Simulation summary

According to r²SCAN+rVV10, monoclinic Ba2 In2 Se6 Sr1 (space group C2/m, monoclinic) has a volume of 32.2 A^3/atom.